DFT results

Calculations on TiCuSiP (P4/nmm) with LDA yield a formation energy of -0.7 eV/atom.
Calculations on Ta3NbC2Se4 (Cm) with MACE-MPA-0 (machine-learned potential) (remark: doubtful: it includes the strain energy of another functional's geometry) yield an energy of mixing from Nb2CSe2 and Ta2CSe2 in the R-3m structure of -5.063 meV/atom.
Calculations on Sr2TeI2 (P-3m1) (+2% biaxial strain in the (0001) plane, other dimensions held) with r2SCAN+rVV10 yield a calculated band gap of 3.2 eV.
Calculations on ScAg3As2O8 (C2/m) (at 6 GPa) with LAK yield a calculated smallest direct gap of 1.843 eV.
Measurements on unstrained BeO (bromellite, P63mc) find a highest zone-centre phonon of 1097 cm⁻¹ (Raman). With r²SCAN, we obtain for BeO (F-43m) (-1.5% biaxial strain in the (001) plane) (remark: without LO-TO splitting) a highest zone-center phonon frequency of 723 cm-1.
Calculations on LaNi2P2 (I4/mmm) with GGA-PBEsol (remark: without LO-TO splitting) yield a highest zone-center phonon frequency of 330 cm-1.
Calculations on ZrGaTl2 (I4/mmm) with GGA-PBEsol (remark: without LO-TO splitting) yield a highest zone-center phonon frequency of 166 cm-1.
Experimentally, unstrained TiNi (phase not stated) has a resistivity of 80 μΩ cm (298 K, 55-Nitinol, near-equiatomic). With GGA-PBEsol, we obtain for TiNi (Pnma) (on the lattice of TiIr) (remark: doubtful) a phonon-limited resistivity at 300 K of 151 μΩ cm.
Calculations on Sc2GaZr3N6 (C2/m) with MACE-MPA-0 (machine-learned potential) yield a bulk modulus of 215 GPa.
With optPBE-vdW, we obtain for CaZn2Al2 (P4/mmm) a density of states within about 0.2 eV of the Fermi level of 0.300 states/eV per atom.
Calculations on MgCd3S4 (P-43m) with r²SCAN yield a lowest optical phonon at the zone centre (negative if imaginary) of 54.78 cm⁻¹.
Calculations on Hf2Al (P6_3/mmc) with SevenNet-l3i5 (machine-learned potential) yield an elastic constant C44 of 25.62 GPa, a Poisson's ratio (Hill average) of 0.353, a longitudinal speed of sound in a polycrystal of 3.769 km/s, a transverse speed of sound in a polycrystal of 1.795 km/s and an elastic Debye temperature of 222.0 K.